We ran rev-vdW-DF2 on Al(Me-amd)I2 adsorbed on Al/Cu-terminated η2-CuAl(001) (axes b < c < a) (Me-amd: N,N'-dimethylacetamidinate) and found that its length of the longest C-N bond within the adsorbed species is 1.54 Å, its intra-adsorbate C–C bond length is 1.52 Å and its intra-adsorbate Al–I bond length is 2.87 Å.